DFT results

NbS2BrCl (P-1) by r2SCAN+rVV10 shifted to the HSE06 gap -> computed onset above band gap 0.25 eV, onset of direct absorption at 10 per μm 3.65 eV, direct absorption at 589 nm 0.00 per μm, efficiency of an ideal solar cell 0.5 μm thick by direct absorption 8.7 %
Li3PaV2S6 (C2/m) by r2SCAN shifted to the HSE06 gap -> computed onset above band gap 0.04 eV, onset of direct absorption at 10 per μm 2.52 eV, direct absorption at 589 nm 0.00 per μm, efficiency of an ideal solar cell 0.5 μm thick by direct absorption 12.0 %
AgPb(CO3)2 (C2/c) by r2SCAN shifted to the HSE06 gap -> computed onset above band gap 0.15 eV, onset of direct absorption at 10 per μm 1.49 eV, direct absorption at 589 nm 29 per μm, efficiency of an ideal solar cell 0.5 μm thick by direct absorption 28.2 %
BaSr2SnS4 (Imma) by r2SCAN+rVV10 shifted to the HSE06 gap -> computed onset above band gap 0.07 eV, onset of direct absorption at 10 per μm 3.44 eV, direct absorption at 589 nm 0.00 per μm, efficiency of an ideal solar cell 0.5 μm thick by direct absorption 7.1 %
Cd2Fe3O8 (C2) by r2SCAN+U shifted to the HSE06 gap -> computed onset above band gap 0.25 eV, onset of direct absorption at 10 per μm 2.24 eV, direct absorption at 589 nm 6.4 per μm, efficiency of an ideal solar cell 0.5 μm thick by direct absorption 25.1 %
BaLa4Co5O15 (P-1) by r2SCAN+U shifted to the HSE06 gap -> computed onset above band gap 0.03 eV, onset of direct absorption at 10 per μm 2.11 eV, direct absorption at 589 nm 9.8 per μm, efficiency of an ideal solar cell 0.5 μm thick by direct absorption 30.5 %
Na2YReN4 (I2_12_12_1) by r2SCAN shifted to the HSE06 gap -> computed onset above band gap 0.03 eV, onset of direct absorption at 10 per μm 3.20 eV, direct absorption at 589 nm 0.00 per μm, efficiency of an ideal solar cell 0.5 μm thick by direct absorption 10.6 %
Rb2EuCl4 (I4/mmm) by r2SCAN+rVV10 shifted to the HSE06 gap -> computed onset above band gap 0.24 eV, onset of direct absorption at 10 per μm 3.81 eV, direct absorption at 589 nm 0.00 per μm, efficiency of an ideal solar cell 0.5 μm thick by direct absorption 5.2 %
Nb2Rh2InBi (I-42d) by r2SCAN shifted to the HSE06 gap -> computed onset above band gap 0.31 eV, onset of direct absorption at 10 per μm 1.78 eV, direct absorption at 589 nm 35 per μm, efficiency of an ideal solar cell 0.5 μm thick by direct absorption 25.1 %
C16H18N2Zn (P-1) by r2SCAN+rVV10 shifted to the HSE06 gap -> computed onset above band gap 0.05 eV, onset of direct absorption at 10 per μm 2.67 eV, direct absorption at 589 nm 0.00 per μm, efficiency of an ideal solar cell 0.5 μm thick by direct absorption 8.6 %
RaVSe3 (Cmc2_1) by r2SCAN+rVV10 shifted to the HSE06 gap -> computed onset above band gap 0.21 eV, onset of direct absorption at 10 per μm 0.75 eV, direct absorption at 589 nm 27 per μm, efficiency of an ideal solar cell 0.5 μm thick by direct absorption 6.4 %
Li3PaBr8 (R-3m) by r2SCAN+rVV10 shifted to the HSE06 gap -> computed onset above band gap 0.05 eV, onset of direct absorption at 10 per μm 2.97 eV, direct absorption at 589 nm 0.00 per μm, efficiency of an ideal solar cell 0.5 μm thick by direct absorption 9.0 %
Rb3Ca2USe6 (C2/m) by r2SCAN+rVV10 shifted to the HSE06 gap -> computed onset above band gap 0.37 eV, onset of direct absorption at 10 per μm 2.92 eV, direct absorption at 589 nm 0.00 per μm, efficiency of an ideal solar cell 0.5 μm thick by direct absorption 6.6 %
Rb2OsBr5Cl (I4mm) by r2SCAN+rVV10 shifted to the HSE06 gap -> computed onset above band gap 1.20 eV, onset of direct absorption at 10 per μm 2.66 eV, direct absorption at 589 nm 0.33 per μm, efficiency of an ideal solar cell 0.5 μm thick by direct absorption 7.3 %
YAg3S3 (R-3) by r2SCAN shifted to the HSE06 gap -> computed onset above band gap 0.04 eV, onset of direct absorption at 10 per μm 2.75 eV, direct absorption at 589 nm 0.00 per μm, efficiency of an ideal solar cell 0.5 μm thick by direct absorption 16.0 %
Tb2GeBr2 (P-3m1) by r2SCAN+rVV10 shifted to the HSE06 gap (remark: 4f levels left out) -> computed onset above band gap 0.44 eV, onset of direct absorption at 10 per μm 0.90 eV, direct absorption at 589 nm 32 per μm, efficiency of an ideal solar cell 0.5 μm thick by direct absorption 7.4 %